Relaxed structures from a DFT study of these cases:
- rock-salt CaO with 1 Mg for Ca in 16 formula units; stress-free
- rock-salt MgO; stress-free

They can include metastable forms, forms that only their symmetry keeps from distorting, and reference structures, such as a clean host or a free molecule. Many lattices were held, and may come from another functional. Learned potentials proposed many of the starting structures, and made any amorphous part.

A crystal, started in the rock salt structure (Ca15MgO16), relaxed in PBEsol with the lattice free:
{"group": "Im-3m", "cell": {"a": 9.472}, "sites": [["Ca", "6b", 0, 0, 0.5], ["Ca", "24h", 0, 0.2481, 0.2481], ["Mg", "2a", 0, 0, 0], ["O", "8c", 0.25, 0.25, 0.25], ["O", "12d", 0, 0.25, 0.5], ["O", "12e", 0, 0, 0.2409]]}

A crystal, started in the rock salt structure (Ca15MgO16), relaxed in r2SCAN+rVV10 with the lattice free:
{"group": "Im-3m", "cell": {"a": 9.493}, "sites": [["Ca", "6b", 0, 0, 0.5], ["Ca", "24h", 0, 0.248, 0.248], ["Mg", "2a", 0, 0, 0], ["O", "8c", 0.25, 0.25, 0.25], ["O", "12d", 0, 0.25, 0.5], ["O", "12e", 0, 0, 0.24]]}

A crystal, started in the rock salt structure (Ca15MgO16), relaxed in LDA with the lattice free:
{"group": "Im-3m", "cell": {"a": 9.357}, "sites": [["Ca", "6b", 0, 0, 0.5], ["Ca", "24h", 0, 0.2481, 0.2481], ["Mg", "2a", 0, 0, 0], ["O", "8c", 0.25, 0.25, 0.25], ["O", "12d", 0, 0.25, 0.5], ["O", "12e", 0, 0, 0.2408]]}
